Simulation summary

FePt4Pd3 [I4/mmm] by LDA (remark: doubtful: it includes the strain energy of another functional's geometry) => energy of formation 0.0 eV per atom
HfZr3Si8 [P-1] by LDA (remark: doubtful: it includes the strain energy of another functional's geometry) => energy of formation -0.7 eV per atom
L12 TiCo3, uniaxial strain ε = -0.75% along [111] by GGA-PBEsol => mean Fermi velocity 2.438 10⁵ m/s
BaIn [I4/mmm] by HSE06 => energy of formation -0.5 eV per atom
CsCoBr3 [Pm-3m] by HLE17 (remark: not the ground state) => net moment 0.5 μB per atom
TaNbMo12 [R-3], (0001) in-plane biaxial strain of +1.5%, no out-of-plane cell relaxation by SevenNet-l3i5 (machine-learned potential) => energy relative to the unstrained cell 12.32 meV/atom, mean in-plane stress, positive in tension 7.813 GPa
CsK2AsO4 [I-42m], +1% uniaxial strain along [110], other dimensions held by HSE06 => mean distance to the nearest neighbour 2.138 Å, shortest distance from Cs to its first shell of neighbours 3.274 Å, longest distance from Cs to its first shell of neighbours 3.368 Å
Mg3Hg3Se4Te2 [P3m1] by r2SCANh => computed smallest direct gap 0.529 eV
ZrTiWTe6 [P-31m] by rev-vdW-DF2 => volume 27 Å³ per atom
PuTl3 [Pm-3m], +4.5% biaxial strain parallel to (111) by HSE06 => density of states within about 0.4 eV of the Fermi level 0.638 states/eV per atom, largest spin moment on one atom 5.569 μB, energy relative to the unstrained cell -81.93 meV/atom, mean in-plane stress, positive in tension 2.257 GPa
Hg2Al2SeTe3 [C2] by PBEsol+D3 (remark: doubtful: it includes the strain energy of another functional's geometry) => energy of formation -0.2 eV per atom
CsPF4 [C2] by r²SCAN => energy of formation -2.7 eV per atom